With r2SCAN-D4//ωB97X-D3(BJ) (ωB97X-V for some structures), we obtain for an intermediate in the gas-phase ligand-exchange reaction WO(CH3)2F2 + Al(CH3)3 → WO(CH3)3F + Al(CH3)2F (spin multiplicity 1, containing both the breaking and the forming bonds) (remark: not checked against measurements) a H_rel (298 K, separated reactants as zero) of -92.9 kJ mol⁻¹.
With PBE0-D3(BJ)//ωB97X-D3(BJ), we obtain for the reactant complex of the gas-phase abstraction Pt(acac)2 + NH2 → Pt(CH3C(O)CHC(CH2)O)(acac) + NH3 (doublet; acac: acetylacetonate) (remark: not checked against measurements) a H_rel (298 K, separated reactants as zero) of -15.4 kJ mol⁻¹.
Calculations on the pre-reactive complex for the protonolysis reaction InCl2I + HI → InClI2 + HCl in the gas phase (singlet state) with PBE0-D3(BJ)//ωB97X-D3(BJ) (remark: not checked against measurements) yield a H_rel (298 K, separated reactants as zero) of -31.1 kJ mol⁻¹.
With PBE0-D3(BJ)//ωB97X-D3(BJ), we obtain for the product complex of the gas-phase ligand exchange Rh(Me-amd)(CO)2 + Al(CH3)3 → Rh(CH3)(CO)2 + Al(Me-amd)(CH3)2 (singlet; Me-amd: N,N'-dimethylacetamidinate) (remark: not checked against measurements) a H_rel (298 K, separated reactants as zero) of -151.9 kJ mol⁻¹.
Calculations on the gas-phase MoH(O)2Cl···AlH3 adduct formed prior to ligand exchange to MoH2(O)2 and AlH2Cl (singlet state) with PW6B95-D3(BJ)//ωB97X-D3(BJ) (remark: not checked against measurements) yield a H_rel (298 K, separated reactants as zero) of -102.7 kJ mol⁻¹.
Calculations on the complex of Ta(CH3)3Cl2 with atomic fluorine that precedes the gas-phase abstraction yielding Ta(CH2)(CH3)2Cl2 and HF (total electron spin 1/2) with PBE0-D3(BJ)//ωB97X-D3(BJ) (remark: not checked against measurements) yield a H_rel (298 K, separated reactants as zero) of -300.9 kJ mol⁻¹.
Calculations on the product complex of the gas-phase ligand exchange Rh(hfac)(CO)2 + BH3 → RhH(CO)2 + BH2OC(CF3)(CHC(CF3)(O)) (singlet; hfac: hexafluoroacetylacetonate) with PW6B95-D3(BJ)//ωB97X-D3(BJ) (remark: not checked against measurements) yield a H_rel (298 K, separated reactants as zero) of -78.9 kJ mol⁻¹.
Calculations on the product complex (PC) for the ligand exchange NiCl2(g) + Al(C2H5)3(g) → Ni(C2H5)Cl(g) + Al(C2H5)2Cl(g) (S = 1) with ωB97M-V//ωB97X-D3(BJ) (remark: not checked against measurements) yield a H_rel (298 K, separated reactants as zero) of -170.6 kJ mol⁻¹.
With ωB97M-V//ωB97X-D3(BJ), we obtain for the product complex of the gas-phase ligand exchange Ru(C2H5)Cp(CO)2 + BCl3 → RuCpCl(CO)2 + BCl2CH2CH3 (singlet) (remark: not checked against measurements) a H_rel (298 K, separated reactants as zero) of -72.1 kJ mol⁻¹.
Calculations on the gas-phase WBr5···TiCl4 adduct formed prior to ligand exchange to WBr4Cl and TiBrCl3 (total electron spin 1/2) with ωB97M-V//ωB97X-D3(BJ) (remark: not checked against measurements; strong spin-orbit coupling is left out) yield a H_rel (298 K, separated reactants as zero) of -16.4 kJ mol⁻¹.
Calculations on the reactant complex of the gas-phase abstraction TaH3Cp2 + Cl → TaH2Cp2 + HCl (total electron spin 1/2) with ωB97M-V//ωB97X-D3(BJ) (remark: not checked against measurements; strong spin-orbit coupling is left out) yield a H_rel (298 K, separated reactants as zero) of -25.6 kJ mol⁻¹.
With r2SCAN-D4//ωB97X-D3(BJ), we obtain for the product complex of the gas-phase protolysis Ir(Me-amd)(CO)2 + CH3OH → Ir(CH3O)(CO)2 + HMe-amd (singlet; HMe-amd: N,N'-dimethylacetamidine, Me-amd: N,N'-dimethylacetamidinate) (remark: not checked against measurements) a H_rel (298 K, separated reactants as zero) of -58.1 kJ mol⁻¹.
With PW6B95-D3(BJ)//ωB97X-D3(BJ), we obtain for the product complex of the gas-phase abstraction Cu(P(CH3)3)(acac) + O → Cu(CH3C(O)CHC(CH2)O)(P(CH3)3) + OH (triplet; acac: acetylacetonate) (remark: not checked against measurements) a H_rel (298 K, separated reactants as zero) of -232.3 kJ mol⁻¹.
Calculations on the reactant complex of the gas-phase ligand exchange TaCp(CO)4 + Al(CH3)3 → Ta(CH3)(CO)4 + Al(CH3)2Cp (singlet) with r2SCAN-D4//ωB97X-D3(BJ) (remark: not checked against measurements) yield a H_rel (298 K, separated reactants as zero) of -35.5 kJ mol⁻¹.
With ωB97M-V//ωB97X-D3(BJ), we obtain for an intermediate of the gas-phase silylation Ta(N(CH3)2)5 + SiH2Cl2 → Ta(N(CH3)2)4(SiHCl2) + HN(CH3)2 (singlet, whose only reacting bonds are the old Ta-N and the new H-N) (remark: not checked against measurements) a H_rel (298 K, separated reactants as zero) of 39.5 kJ mol⁻¹.
Calculations on the post-reaction complex of the gas-phase protolysis Rh(CH2CHCH2)3 + HBr → Rh(CH2CHCH2)2Br + CH3CHCH2 (singlet state) with ωB97M-V//ωB97X-D3(BJ) (remark: not checked against measurements) yield a H_rel (298 K, separated reactants as zero) of -124.6 kJ mol⁻¹.
Calculations on the exit-channel complex of the gas-phase protolysis Sc(N(CH3)2)3 + N2H4 ⟶ Sc(N(CH3)2)2(NH2NH) + HN(CH3)2 (singlet state) with PBE0-D3(BJ)//ωB97X-D3(BJ) (remark: not checked against measurements) yield a H_rel (298 K, separated reactants as zero) of -154.5 kJ mol⁻¹.
Calculations on an intermediate of the gas-phase ligand exchange NbI5 + TiCl4 → NbClI4 + TiCl3I (singlet, with both the old and the new bonds) with ωB97M-V//ωB97X-D3(BJ) (remark: not checked against measurements) yield a H_rel (298 K, separated reactants as zero) of -20.6 kJ mol⁻¹.
Calculations on the product-side complex Ni(acac)I···SiH2IOC(CH3)(CHC(CH3)(O)) formed in the gas-phase ligand exchange of Ni(acac)2 with SiH2I2 (triplet; acac: acetylacetonate) with PW6B95-D3(BJ)//ωB97X-D3(BJ) (remark: not checked against measurements; a ground state's spin is unsure) yield a H_rel (298 K, separated reactants as zero) of -96.9 kJ mol⁻¹.
With PBE0-D3(BJ)//ωB97X-D3(BJ), we obtain for an intermediate of the gas-phase ligand exchange Ga(C2H5)3 + Ga(CH3)3 → Ga(C2H5)2(CH3) + Ga(C2H5)(CH3)2 (singlet, with both the old and the new bonds, off the path) (remark: not checked against measurements) a H_rel (298 K, separated reactants as zero) of -26.5 kJ mol⁻¹.
With PW6B95-D3(BJ)//ωB97X-D3(BJ), we obtain for the gas-phase InF3···BBr3 adduct formed prior to ligand exchange to InBrF2 and BBr2F (singlet state) (remark: not checked against measurements) a H_rel (298 K, separated reactants as zero) of -45.7 kJ mol⁻¹.
With ωB97M-V//ωB97X-D3(BJ), we obtain for the reactant complex of the gas-phase ligand exchange Ni(EtCp)2 + Al(CH3)3 → Ni(EtCp)(CH3) + Al(EtCp)(CH3)2 (S = 1) (remark: not checked against measurements) a H_rel (298 K, separated reactants as zero) of -46.7 kJ mol⁻¹.
With r2SCAN-D4//ωB97X-D3(BJ), we obtain for an intermediate of the gas-phase silylation Rh(EtCp)(cod) + SiH4 → Rh(SiH3)(cod) + EtCpH (singlet, whose only reacting bonds are the old Rh-C and the new Rh-Si; EtCpH: 1-ethylcyclopentadiene, cod: 1,5-cyclooctadiene) (remark: not checked against measurements) a H_rel (298 K, separated reactants as zero) of 13.1 kJ mol⁻¹.
With PBE0-D3(BJ)//ωB97X-D3(BJ), we obtain for an intermediate of the gas-phase ligand exchange Cu(hfac)(cod) + AlH3 → CuH(cod) + AlH2(hfac) (singlet, with both the old and the new bonds; cod: 1,5-cyclooctadiene, hfac: hexafluoroacetylacetonate) (remark: not checked against measurements) a H_rel (298 K, separated reactants as zero) of -140.5 kJ mol⁻¹.